{"compound": "amorphous In-Ga-Zn-O (In:Ga:Zn = 1:4:1)", "system": "O atom (neighbours Ga at 1.87 Å (which has 4 O), Ga at 1.87 Å (4 O), Ga at 1.88 Å (5 O); 3.82 Å from the defect) at an O vacancy holding one H (charge +1; as H on metal; the missing O was bonded to 1 In and 2 Ga; nearest metals Ga at 2.0 Å, In at 2.1 Å, Ga at 2.2 Å, Ga at 3.1 Å and In at 3.6 Å)", "method": "LAK ΔSCF on r2SCAN geometries", "remark": "not checked against measurements; a learned potential made the glass; without the cell's charged background, about 0.2 eV higher per unit of positive charge", "O 1s binding energy relative to the average for oxygen in the defect-free film [eV]": 0.49}
{"compound": "h-BN", "system": "O–C defect pair (O_N–C_N), at the measured lattice, charge +1, spin 1/2, about Cs symmetry, nucleus: N with 3 B at 1.40 to 1.48 Å, 2.53 Å from the atom with the most spin", "method": "DFT-HSE06", "¹⁴N Fermi contact hyperfine constant [MHz]": 1.53, "axial part b of the ¹⁴N hyperfine interaction (A∥ = a_iso + 2b) [MHz]": 2.52, "e²Qq/h (¹⁴N) [MHz]": -0.42, "quadrupolar asymmetry parameter η_Q": 0.24, "site spin magnetisation (Voronoi-cell integration) [electrons]": 0.046, "s-projected spin magnetization within the atom's PAW sphere [electrons]": 0.001}
{"compound": "wurtzite GaN", "space_group": "P6_3mc", "system": "Ca–Al defect pair (Ca_Ga–Al_Ga), charge -1", "method": "DFT-r2SCAN", "Bader atomic charge at a single N site (distance to defect centre: 3.4 Å) [e]": -1.80, "Bader atomic charge at a single N site (distance to defect centre: 3.5 Å) [e]": -1.62, "Bader atomic charge at a single Ga site (distance to defect centre: 3.6 Å) [e]": 1.60, "Bader atomic charge at a single N site (distance to defect centre: 3.7 Å) [e]": -1.67, "Bader atomic charge at a single Ga site (distance to defect centre: 4.1 Å) [e]": 1.61, "average Bader charge of 3 Ga atoms 4.2 Å from the defect center [e]": 1.61}
{"compound": "bixbyite In2O3", "space_group": "Ia-3", "system": "Si–Si defect pair (Si_In–Si_In), charge +2, C1 symmetry, local vibrational mode: the 3rd highest of 8 found about its light atoms", "method": "DFT-r2SCAN", "remark": "its lab check passed, but had no case like this; further local modes may be missing", "isotopic shift of the harmonic frequency on replacing both ²⁸Si atoms of the defect with ³⁰Si [cm⁻¹]": -9.1}
{"compound": "non-crystalline In-Ga oxide of metal composition In:Ga = 3:1", "system": "O vacancy with one H 3.4 Å away (charge 0; as H on metal; the missing O was bonded to 2 In and 1 Ga; the metals nearest to the vacant site are In at 2.0 Å, In at 2.1 Å, In at 3.4 Å, In at 3.5 Å and In at 3.7 Å)", "method": "DFT-r2SCAN", "remark": "not checked against measurements; a learned potential made the glass; this form is never the stable one in HSE06", "square root of the second central moment of the full EPR spectrum due to In, Ga and H hyperfine interactions [mT]": 299.2, "square root of the second central moment of the full EPR spectrum due to In, Ga and H hyperfine interactions without the nucleus contributing most [mT]": 148.7, "spin participation ratio (as a fraction of a cell of about 180 atoms)": 0.040}
{"compound": "amorphous BN (sp²-bonded) containing one interstitial Mo atom", "system": "charge +3, Fermi level at mid-gap, mean over cells' lowest sites", "method": "PBEsol on r2SCAN geometries", "remark": "not checked against measurements; the glass is a bond-switching model; the guest binds to a flaw of the glass in some cells; the glass settled further in some cells; this method may prefer other sites", "incorporation energy with respect to bulk Mo [eV]": 5.35, "solution energy relative to a free molybdenum atom [eV]": -1.77}
{"compound": "Si dangling bond (backed by three C) with N in place of the Si near the interface of nitrided SiO2 on the polar faces of 4H-SiC", "system": "0.7 Å into the 4H-SiC from interface 1, the Si face, (0001), of 4H-SiC against nitrided SiO2", "method": "DFT-r2SCAN", "remark": "one site in one model; the same calculation in HSE06 missed its lab check", "ε(+1/0) − E_VBM, 4H-SiC [eV]": 0.54, "ε(0/-1) − E_VBM, 4H-SiC [eV]": 2.55}
{"compound": "adsorbate-free (100) surface of Si0.5Ge0.5 with p(2×2)-ordered tilted dimers", "system": "surface Si atom (bonded to 3 Ge, and to C of the adsorbate; 0.4 Å below the adsorbate-free surface's top heavy atom) beside reacted InMe3 (split into CH3In (on Ge and Si), CH3 (on Ge) and CH3 (on Si)), coverage 0.82 per nm²", "method": "r2SCAN on r2SCAN+rVV10 geometries", "remark": "one random arrangement of the alloy; other products may be lower", "Si Bader charge (ground state) [e]": 1.05, "Bader charge of Si with the core hole (hole charge included) [e]": 0.01}
{"compound": "hydroxylated hexagonal La2O3(0001), with 10.0 OH per nm²", "system": "band of the Hf-O stretch of OH bonded to Hf and two La (mixed with the skeletal bend at La bonded to eight O; one mode per cell) at the reacting site before the step O-HfCl3* + H2O → O-HfCl2(OH)* + HCl (earlier: HfCl4 binds at O-H and loses Cl as HCl), 1.2 nm² cell", "method": "DFT-PBEsol", "remark": "one of several forms of this termination", "bond length averaged over the stretching bonds [Å]": 2.057}
{"compound": "the reaction MoH2Cp2* → MoH2(Cp)* + (Cp)* on Si-terminated Mo5Si3(110)", "method": "rev-vdW-DF2", "remark": "this method puts whole depositions too far uphill", "reaction energy at infinite separation of the adsorbed species [eV]": -1.49}
{"compound": "layer of adsorbed CHC on Al-terminated D0₂₃-ZrAl3(110)", "system": "1.47 nm² cell", "method": "r2SCAN+rVV10//rev-vdW-DF2", "remark": "not checked against measurements; the surface itself rearranges; lies above a mixture of thinner and denser layers in rev-vdW-DF2", "average formation energy per adsorbate at a coverage of 10.9 nm⁻², relative to gas-phase CH4 and H2 [eV]": 3.77}
{"compound": "vitreous ZnSnO3", "system": "reaction Zn-O + H2O → Zn-OH + H-O of one molecule with one Zn-O bond, at one 2 Å bond picked for a low transition state, with the attacked Zn bonded to 4 O, and the leaving O to 2 Zn and 1 Sn at angles of 97° and 125° to the bond", "method": "transition-state theory on r2SCAN+rVV10", "remark": "not checked against measurements; a learned potential made the glass; other bonds change too; includes the molecule's move from another atom, where it may react more easily; no tunnelling or back reaction", "log₁₀ A (pre-exponential factor A in s⁻¹, with zero-point correction, 25 °C)": 13.7, "log₁₀ A (pre-exponential factor A in s⁻¹, with zero-point correction, 400 °C)": 13.2, "log₁₀ A (pre-exponential factor A in s⁻¹, with zero-point correction, 900 °C)": 13.0}
{"compound": "HfZrO4", "space_group": "Pc", "system": "F on O's site next to N on O's site, polar orthorhombic phase, Hf and Zr in alternate (001) planes, charge +1, spin 1/2, on the O site with 1 Hf and 2 Zr at a mean 2.11 Å and the O site with 2 Hf and 1 Zr at a mean 2.11 Å, about C1 symmetry, nucleus: Hf with 1 N at 2.11 Å and 6 O at 2.12 to 2.23 Å, 2.11 Å from the atom with the most spin", "method": "DD-PBE0 on HSE06 geometries", "remark": "this charge is never the stable one; the isotropic part lacks core polarization", "isotropic component of the ¹⁷⁷Hf hyperfine tensor [MHz]": -24.4, "dipolar ¹⁷⁷Hf hyperfine coupling constant T (A∥ = a_iso + 2T) [MHz]": 0.65}
{"compound": "first transition state in the aqueous oxidation of the Si-H bond of Si(OH)-H on an edge of a ten-atom cage cut from silicon and capped with H, as on a (100) face (a cluster model of silicon) by H2O2 with HF", "system": "3 further explicit waters, etchant at 1 mol/L, its parts already together, multistep oxidation; at this point: Si-O forms and 2 H transfers", "method": "ωB97M-V/SMD//B3LYP-D4", "Si-H Wiberg bond order (bond to the leaving group)": 0.89, "q_IAO(central Si) [e]": 0.74, "IAO charge on the leaving H [e]": -0.17, "WBI(Si–O, forming)": 0.42}
{"compound": "amorphous In-Ga-Zn-O (In:Ga:Zn = 1:1:2)", "system": "O atom (of those within 4 Å) whose 1s level changes most at an O vacancy holding one H (charge +1)", "method": "r2SCAN ΔSCF", "remark": "not checked against measurements; a learned potential made the glass; without the cell's charged background, about 0.2 eV higher per unit of positive charge; some sites include a lasting rearrangement of the glass", "O 1s core-level shift (CLS) averaged over 24 sites and referenced to the mean O binding energy in the defect-free film [eV]": 0.29, "O 1s chemical shift with respect to the average O 1s binding energy in the defect-free film, lowest of 24 sites [eV]": -0.93, "O 1s chemical shift with respect to the average O 1s binding energy in the defect-free film, highest of 24 sites [eV]": 1.15, "ΔE_B(O 1s) averaged over the 3 sites with a first coordination shell of 1 Ga and 2 Zn, measured from the mean O value in the film without defects [eV]": 0.08, "ΔE_B(O 1s) averaged over the 3 sites with a first coordination shell of 1 Ga and 3 Zn, measured from the mean O value in the film without defects [eV]": 0.86, "ΔE_B(O 1s) averaged over the 3 sites with a first coordination shell of 1 In and 2 Ga, measured from the mean O value in the film without defects [eV]": 0.51}
{"compound": "Ni3Si", "space_group": "Pm-3m", "system": "vacancy-mediated migration of Ru, on Ni's site, paired with a vacancy of Ni", "method": "DFT-r2SCAN", "net Bader charge of the Ru atom in the transition state [e]": -0.55, "m_Ru at the TS [Bohr magnetons]": 0.08, "transition-state relaxation volume [Å3]": 4.0, "nearest ruthenium-silicon distance at the transition state [Å]": 2.44, "nearest ruthenium-nickel distance at the transition state [Å]": 2.49}
{"compound": "aqueous-phase oxidation of Ga(OH)2(H2O)-SbH2 (a model cluster for GaSb) with Br2 at the Ga-Sb bond", "system": "3 further explicit waters, etchant at 1 mol/L, an alternative to the lowest path found, one-step oxidation", "method": "LC-ωPBE-D3(BJ)/SMD//B3LYP-D4", "remark": "this method missed its lab check; the metal has fewer neighbors than in many solids, so may react far more easily than its film; the metal may hold too few waters; ωB97M-V's barriers on metals are below measured ones", "Gibbs free energy of activation ΔG‡ at 25 °C for the greatest climb from the reactants or any previously reached minimum [kJ mol⁻¹]": 39.0}
{"compound": "wurtzite AlN", "space_group": "P63mc", "system": "Si on Al's site next to Ti on Al's site, charge 0, spin 1, about C1 symmetry, nucleus: Al with 4 N at 1.83 to 1.90 Å, 3.16 Å from the atom with the most spin", "method": "DFT-HSE06", "remark": "the isotropic part lacks core polarization", "smallest-magnitude principal component of A(²⁷Al) [MHz]": 10.0, "intermediate-magnitude principal value of the ²⁷Al hyperfine tensor [MHz]": 10.5, "²⁷Al principal hyperfine constant A_ii (largest in magnitude) [MHz]": 12.8}
{"compound": "amorphous In-Ga-Zn-O (In:Ga:Zn = 5:1:3)", "system": "H atom (neighbours Zn at 1.62 Å (which has 3 O), In at 2.09 Å (5 O); nearest O at 2.58 and 2.62 Å) at an O vacancy holding one H (charge -1; as H on metal; the missing O was bonded to 3 In and 1 Zn; nearest metals In at 2.0 Å, In at 2.0 Å, Zn at 2.3 Å, In at 2.5 Å and In at 3.7 Å)", "method": "HSE06 on r2SCAN geometries", "remark": "such values missed their lab check, which had only other elements; a learned potential made the glass; it may ionize in a larger cell; metals trap two of the electrons, and in HSE06 such forms are almost never as stable as charge +1", "²H quadrupole coupling C_Q (eQV_zz/h) [MHz]": 0.045, "η_Q": 0.50}
{"compound": "otherwise H-covered Si(001)-2×1 with unrebonded SB steps", "system": "reaction Si3H8(g) → SiH(SiH3)2* + H* (dissociative adsorption) at two neighbouring atoms of a step's edge (bare Si and bare Si), 4.73 nm² cell", "method": "HSE06-D3(BJ)//r2SCAN+rVV10", "remark": "r2SCAN+rVV10 missed its lab check on barriers; a spin crossing wasn't calculated; its electronic state is in doubt", "forward reaction barrier from the adsorbed state [eV]": 0.56, "apparent barrier referenced to separated reactants [eV]": -0.19, "E_b,rev from an intermediate state [eV]": 2.61, "overall reaction barrier, maximum energy rise from any state to a subsequent state [eV]": 0.56}
{"compound": "non-crystalline In-Ga oxide of metal composition In:Ga = 2:1", "system": "O atom (bonded to 3 In and 1 Ga; to 2 In and 1 Ga without the defect; 3.39 Å from the defect) at interstitial H (charge -1; as a hydroxyl; nearest metals Ga at 2.4 Å, In at 2.5 Å, In at 2.7 Å, In at 2.9 Å and In at 3.0 Å)", "method": "DFT-r2SCAN", "remark": "not checked against measurements; a learned potential made the glass; the structure isn't a minimum in HSE06; it may ionize in a larger cell; metals trap two of the electrons, and in HSE06 such forms are almost never as stable as charge +1; without the cell's charged background, about 0.2 eV higher per unit of positive charge; with the core hole its sign may differ", "initial-state oxygen 1s core-electron binding energy minus its mean value in the film without defects [eV]": 0.14, "initial-state contribution to the O 1s binding energy shift, referenced to the same atom with no defect present [eV]": 0.29}
{"compound": "F-decorated V_O near the interface between Al2O3 and cation-terminated In0.5Ga0.5As(001)", "system": "0.1 Å into the In0.5Ga0.5As from interface 1, the upper cation-terminated (001) face of In0.5Ga0.5As against Al2O3", "method": "DFT-HSE06", "remark": "one site in one model; one charge is only metastable; includes a wider rearrangement of the stack; this method missed its lab check", "trap energy E_T − E_V for the +1/0 transition, with respect to the In0.5Ga0.5As valence band [eV]": 1.25, "trap energy E_T − E_V for the +1/-1 transition, with respect to the In0.5Ga0.5As valence band [eV]": 1.03, "trap energy E_T − E_V for the 0/-1 transition, with respect to the In0.5Ga0.5As valence band [eV]": 0.81}
{"compound": "bilayer of WSSe (S-W-Se from the bottom) on WSSe (Se-W-S from the bottom) sliding from AbA BcB to AbA CaC stacking", "system": "under a vertical pressure of 2 GPa, sites lettered from the bottom, anions in capitals", "method": "rev-vdW-DF2", "remark": "not checked against measurements; sensitive to the choice of valence shells", "sliding barrier ΔE [meV per unit cell]": 29.02, "activation energy per unit area for layer sliding [meV/Å^2]": 3.205, "interlayer shear strength [MPa]": 864}
{"compound": "interstitial O near the interface of amorphous Al2O3 on bixbyite In2O3(001)", "system": "2.7 Å into the amorphous Al2O3 from interface 2, bonded to 1 Al + 1 In + 1 O at charge +2, bonded to 3 Al at charge -2", "method": "DFT-r2SCAN", "remark": "one site in one model; shallow levels aren't counted; its depth differs with its charge", "energetically favored charge state for a Fermi energy at the top of the bixbyite In2O3 valence band [e]": 2, "most stable charge state for E_F at the bixbyite In2O3 CBM [e]": 0.00}